Calculated properties

Task: estimate the hybrid DFT (HSE06) result for a bismuth atom occupying a copper lattice site in CuO [P4_2/mmc] (1 in 16).
Answer: ΔE_sub 0.1 eV

Q: What does hybrid DFT (HSE06) give for Al3CuY2 [P3m1]?
A: The N(E) within ~0.4 eV of EF is 0.343 states/eV per atom.

Q: What does DFT-PBEsol give for the (100) face of Ga2Zn2Mn3 [C2/m] (9.0 Å film)?
A: The average nearest-neighbour interatomic distance is 2.519 Å, the vertical distance between the film's topmost and bottommost nuclei is 8.124 Å and the shortest interatomic distance is 2.502 Å.

Q: What does SG4 give for the (010) face of alpha-HfSb2 (3.7 Å film) (remark: doubtful: it includes the strain energy of another functional's geometry)?
A: The surface energy γ is 1.0 J/m^2.